Computed values

Calculations on Al on Si's site next to Au on Si's site in diamond cubic Si [Fd-3m] (charge -1, spin 1/2, about Cs symmetry, nucleus: Si with 4 Si at 2.35 to 2.37 Å, 2.36 Å from the atom with the most spin, mean of 2 alike) with DD-PBE0 on HSE06 geometries yield a local spin population from Voronoi analysis of 0.037 electrons.